Computed values

compound; space group; method; density of states N(E) averaged over approximately E_F ± 0.2 eV [states/eV per atom]
TaW5; Cmmm; PBEsol+SOC; 0.378